ordered Cs₀.₅Rb₁.₅O in P-4m2 was studied in HSE06, where its theoretical band gap Eg equals 2.72 eV.